First-principles data

Task: estimate the DFT (LDA) result for a (10-10)-oriented ScCu$_{3}$Ga$_{2}$ surface (P6$_{3}$/mmc) (7.2 Å thick film).
Answer: work function Φ 4.62 eV

Q: What does PBEsol+D3(BJ) give for a (0 0 1)-oriented SbP$_{5}$ surface (P2$_{1}$/m) (16.3 Å thick film)?
A: The work function Φ is 4.62 eV.

Q: What does DFT-PBEsol give for a (100)-cut slab of HfZrTa$_{2}$Si$_{2}$ (thickness ~8 Å, V replacing the outermost Ta atoms)?
A: The work function Φ is 4.20 eV.

Q: What does HSE03 give for a (0 0 1)-oriented ScPtGe surface (Pnma) (3.7 Å thick film)?
A: The work function Φ is 3.16 eV.